Computed values

According to DFT (r2SCAN), a GaCu₂Y₂(010) slab [C2/c, #15] (8.1-Å-thick slab) has a mean distance to the nearest neighbour of 2.617 Å, a distance between the film's outermost nuclei of 6.848 Å and a shortest distance between two atoms of 2.407 Å.
At the DFT (PBEsol) level, a Sn₂SrSe₃(101̄0) slab [P3̄m1, #164] (3.7-Å-thick slab) shows a mean distance to the nearest neighbour of 2.658 Å, a distance between the film's outermost nuclei of 2.288 Å and a shortest distance between two atoms of 2.540 Å.
According to DFT (PBEsol), a L12 Pt₃Cr(111) slab [Pm3̄m, #221] (8.9-Å-thick slab) has a mean distance to the nearest neighbour of 2.677 Å, a distance between the film's outermost nuclei of 6.648 Å and a shortest distance between two atoms of 2.648 Å.
At the DFT (r2SCAN) level, a CuScSrSSe₂(110) slab [Cmcm, #63] (11.2-Å-thick slab) shows a mean distance to the nearest neighbour of 2.478 Å, a distance between the film's outermost nuclei of 10.52 Å and a shortest distance between two atoms of 2.229 Å.
At the hybrid DFT (HSE06) level, a CaRbCO₃F(112̄0) slab [P6̄m2, #187] (7.7-Å-thick slab) shows a mean distance to the nearest neighbour of 1.793 Å, a distance between the film's outermost nuclei of 7.192 Å and a shortest distance between two atoms of 1.259 Å.
According to r2SCAN+rVV10, a free-standing 2D crystal of MnTe₂S₆ [C2/m, #12] (number of layers: 1) has a mean distance to the nearest neighbour of 2.426 Å, a height between the outermost atoms of 3.019 Å, a lattice constant a of 3.615 Å and a lattice constant b of 19.70 Å.
At the r2SCAN+rVV10 level, a sheet of TlBr [Cmcm] (4 layers) shows a mean distance to the nearest neighbour of 3.101 Å, a height between the outermost atoms of 21.91 Å and a mean spacing of the layers of 6.153 Å.
According to DFT (PBEsol), a Cu₃Ag₂Co(101̄0) slab [P3̄m1, #164] (6.9-Å-thick slab) has a mean distance to the nearest neighbour of 2.488 Å, a distance between the film's outermost nuclei of 6.315 Å and a shortest distance between two atoms of 2.312 Å.
At the DFT (r2SCAN) level, a GaIn₃P₂Sb₂(112̄0) slab [R3m, #160] (10.8-Å-thick slab) shows a mean distance to the nearest neighbour of 2.570 Å, a distance between the film's outermost nuclei of 9.879 Å and a shortest distance between two atoms of 2.306 Å.
At the hybrid DFT (HSE06) level, a Cr₂MnAg₂S₆(110) slab [C2/m, #12] (10.1-Å-thick slab) shows a mean distance to the nearest neighbour of 2.350 Å, a distance between the film's outermost nuclei of 8.590 Å and a shortest distance between two atoms of 2.282 Å.
At the DFT (r2SCAN) level, the (110) surface of Mg2TiAu3 [P4/mmm] (4.5 Å film) shows a mean distance to the nearest neighbour of 2.737 Å, a distance between the film's outermost nuclei of 2.646 Å and a shortest distance between two atoms of 2.695 Å.
At the DFT (r2SCAN) level, a Ru₅Nb₂Ti₃(110) slab [P4/mmm, #123] (8.7-Å-thick slab) shows a mean distance to the nearest neighbour of 2.600 Å, a distance between the film's outermost nuclei of 6.858 Å and a shortest distance between two atoms of 2.494 Å.
At the DFT (r2SCAN) level, an Ag₃SiTe₄(100) slab [I4̄2m, #121] (6.2-Å-thick slab) shows a mean distance to the nearest neighbour of 2.577 Å, a distance between the film's outermost nuclei of 6.362 Å and a shortest distance between two atoms of 2.507 Å.
At the DFT (r2SCAN) level, a HfSe(100) slab [I4₁md, #109] (8.8-Å-thick slab) shows a mean distance to the nearest neighbour of 2.657 Å, a distance between the film's outermost nuclei of 7.472 Å and a shortest distance between two atoms of 2.537 Å.
At the DFT (r2SCAN) level, an In₃PdRh₂Y₃(101̄0) slab [P6̄2m, #189] (6.5-Å-thick slab) shows a mean distance to the nearest neighbour of 2.767 Å, a distance between the film's outermost nuclei of 4.992 Å and a shortest distance between two atoms of 2.707 Å.
According to hybrid DFT (HSE06), an AlGa₂PAs₂(010) slab [Imm2, #44] (5.9-Å-thick slab) has a mean distance to the nearest neighbour of 2.395 Å, a distance between the film's outermost nuclei of 4.404 Å and a shortest distance between two atoms of 2.374 Å.